| formula | system | method | remark | lower bound on log10 of the uptake rate on chlorine-terminated silicon relative to SiO2 at 250 °C | lower bound on log10 of the uptake rate on chlorine-terminated silicon relative to SiO2 at 400 °C | lower bound on log10 of the uptake rate on chlorine-terminated silicon relative to SiO2 at 550 °C | upper limit of log10 selectivity (ratio of uptake rates) for Cl-terminated Si over SiO2 at 250 °C | upper limit of log10 selectivity (ratio of uptake rates) for Cl-terminated Si over SiO2 at 400 °C | upper limit of log10 selectivity (ratio of uptake rates) for Cl-terminated Si over SiO2 at 550 °C |
|---|---|---|---|---|---|---|---|---|---|
| Si(100)-(2×1) surface with two Cl per dimer (one on each atom) versus an amorphous SiO2 surface with 4.1 OH sites per nm² | initial uptake of SnCl4 with no inhibitor, partial pressure of the precursor: 10 Pa | transition-state theory on optB88-vdW//r²SCAN+rVV10 (no better than guessing on published processes) | r2SCAN+rVV10 missed its lab check on sticking probabilities; first steps on ideal surfaces, not a film's selectivity; one patch of a glass that a learned potential made; the limits are for a further step that takes 1 s or no time; the slab has a lower form; this approach missed its lab check on selectivity; uptake on Cl-terminated Si is rough; uptake on SiO2 may be too low | -22.1 | -19.9 | -18.5 | -12.6 | -9.6 | -7.6 |